First-principles data

At the optB86b-vdW level, TiSn3S8 [R-3m] shows a ΔHf of -0.74 eV atom⁻¹.
According to PBEsol, the (100) surface of monoclinic Cu₃In₂AlO₆ [C2/m] (7.0 Å film) has an E_vac − E_CBM of 5.49 eV.
According to PBEsol, the point defect Zr_Nb in rhombohedral Li₂TaNbO₆ [R3] (1 in 4) has a total magnetization of the cell of 0.996 μB and a largest single-site spin moment (m_max) of 0.067 μB.
At the vdW-DF-C09 level, the point defect Ca_Sr in hexagonal SrGa₂ [P6/mmm] (1 in 8) (remark: doubtful: it includes the strain energy of another functional's geometry) shows a substitution energy of 0.23 eV.
At the RPBE level, Mg2AuCd [Fm-3m] (remark: doubtful: it includes the strain energy of another functional's geometry) shows a ΔHf of -0.32 eV atom⁻¹.
According to optB86b-vdW, CsCl-type ScAg has a near-Fermi-level density of states (DOS, window half-width ≈ 0.4 eV) of 1.005 states/eV per atom.
According to PBEsol, trigonal CdSnSb₂ [P3m1] has a bulk elastic modulus of 41 GPa.
According to PBE, the (010) surface of MnP-type NiGe (7.0 Å film) has an E_surf of 1.42 J/m^2.